## amorphous multicomponent oxide with In, Ga and Zn cations in a mole ratio of 1:1:4, Ga atom (bonded to 4 O; 2.44 Å from the defect) at interstitial H (charge +1; as a hydroxyl; nearest metals Zn at 2.3 Å, Ga at 2.4 Å, Zn at 2.5 Å, Ga at 2.6 Å and Zn at 3.1 Å)
r²SCAN results
remark: not checked against measurements; a learned potential made the glass; includes a lasting rearrangement of the glass; without the cell's charged background, about 0.2 eV higher per unit of positive charge; with the core hole its sign may differ
ΔE<sub>B</sub>(Ga 1s, initial state) with respect to the pristine-film Ga average: 0.37 eV
initial-state gallium 1s core-electron binding energy minus that of the same atom without the defect: 0.19 eV

## amorphous multicomponent oxide with In, Ga and Zn cations in a mole ratio of 4:1:1, O atom (bonded to 3 In and 1 Zn; 2.70 Å from the defect) at an O vacancy holding one H (charge +1; as H on metal; the missing O was bonded to 3 In; nearest metals In at 2.1 Å, In at 2.2 Å, In at 2.2 Å, In at 3.0 Å and In at 3.5 Å)
HSE06 on r2SCAN geometries results
remark: such values missed their lab check; a learned potential made the glass
¹⁷O quadrupolar coupling constant C_Q: -1.22 MHz

## amorphous multicomponent oxide with In, Ga and Zn cations in a mole ratio of 1:3:6, random O atom, non-defective
LAK with a full core hole on r2SCAN geometries results
remark: such values missed their lab check; a learned potential made the glass
centroid of the O K-edge X-ray absorption spectrum from 528 to 548 eV, broadened by 1 eV, aligned to the experimental peak of ZnO and averaged over the 8 O sites coordinated by 2 Ga and 1 Zn: 538.64 eV
centroid of the O K-edge X-ray absorption spectrum from 528 to 548 eV, broadened by 1 eV, aligned to the experimental peak of ZnO and averaged over the 3 O sites coordinated by 2 Ga and 2 Zn: 538.49 eV
centroid of the O K-edge X-ray absorption spectrum from 528 to 548 eV, broadened by 1 eV, aligned to the experimental peak of ZnO and averaged over the 9 O sites coordinated by 1 Ga and 2 Zn: 538.65 eV
centroid of the O K-edge X-ray absorption spectrum from 528 to 548 eV, broadened by 1 eV, aligned to the experimental peak of ZnO and averaged over the 9 O sites coordinated by 1 Ga and 3 Zn: 538.64 eV
centroid of the O K-edge X-ray absorption spectrum from 528 to 548 eV, broadened by 1 eV, aligned to the experimental peak of ZnO and averaged over the 3 O sites coordinated by 1 In and 2 Ga: 538.61 eV
center of gravity of the O K-edge absorption from 528 to 548 eV (mean of the 6 sites coordinated to 1 In, 1 Ga and 1 Zn, with 1 eV broadening, energy scale calibrated to the measured ZnO peak): 538.40 eV

## Sc in place of one Pd atom in the top plane of the Pd(111) surface
RPBE on rescaled rev-vdW-DF2 geometries results
remark: the same calculation in rev-vdW-DF2 missed its lab check on pure metals
E<sub>sub</sub> (Sc replacing Pd, solid Sc and Pd as references): -3.28 eV
seg. energy (ref. like site at depth 4.5 Å, negative favors this site): 0.37 eV